compound & case & method & remark & a$_{iso}$(⁷Li) [MHz] & lithium-7 axial hyperfine parameter (A∥ − a$_{iso}$)/2 [MHz] & nuclear quadrupole coupling constant of lithium-7 [MHz] & integrated spin magnetization in the atom's Voronoi volume [electrons] \\
\hline
monoclinic HfO$_{2}$ & Li–Si defect pair (Li$_{i}$–Si$_{Hf}$), charge 0, spin 1/2, about C1 symmetry, nucleus: Li with 5 O at 1.90 to 2.21 Å, 1 Si at 2.36 Å and 4 Hf at 2.63 to 2.80 Å, part of the defect, 2.36 Å from the atom with the most spin & PBEsol on HSE06 geometries & this charge is never the stable one & 23.6 & 5.08 & -0.10 & 0.112 \\